First-principles data

harmonic transition-state theory on optB88-vdW//rev-vdW-DF2 gives the decomposition of surface-bound CH2CF2 to surface-bound CHCF2 and hydrogen adatom on Rh(100) (remark: the same calculation in rev-vdW-DF2 missed its lab check on barriers) a log10(kf/s⁻¹) at 200 °C of 7.8, a log10(kf/s⁻¹) at 300 °C of 8.7, a log10(kf/s⁻¹) at 400 °C of 9.3, a common logarithm of the rate constant of the back reaction in s⁻¹ per site, at 300 °C and unit coverages of 8.1 and a log10 of the fraction of gas-phase collisions with the surface that lead to reaction at 300 °C of 0.0.
harmonic transition-state theory on optB88-vdW//rev-vdW-DF2 gives cyclo[CCCH2CH2CHCHCH2CH2]* + O* → cyclo[CCCH2CH2CCHCH2CH2]* + OH* on Ir(100) (remark: the same calculation in rev-vdW-DF2 missed its lab check on barriers) a log10 of the forward rate constant in site⁻¹ s⁻¹ at 200 °C and unit coverages of 2.4, a log10 of the forward rate constant in site⁻¹ s⁻¹ at 300 °C and unit coverages of 4.3, a log10 of the forward rate constant in site⁻¹ s⁻¹ at 400 °C and unit coverages of 5.5 and a common logarithm of the rate constant of the back reaction in s⁻¹ per site, at 300 °C and unit coverages of 0.5.